DFT results

## adsorbate-free Pt (111) facet, surface Pt atom (bonded to H and 9 Pt; level with the adsorbate-free surface's top heavy atom; one of 4 alike) beside the adsorbed product of the step H2 → H* + H* (H2 dissociates at a bond to H), coverage 0.94 per nm²
r2SCAN+rVV10 results
remark: the program warned about the relaxation's electronic state; the product may have lower forms
d_Pt-H: 1.85 angstrom
min. Pt-Pt bond distance: 2.73 angstrom
longest Pt–Pt bond: 2.88 angstrom